* LaCoRu [Imma]: r2SCAN meta-GGA imaginary part of the interband dielectric function at 3 eV 21, imaginary part of the interband dielectric function at 5 eV 9.3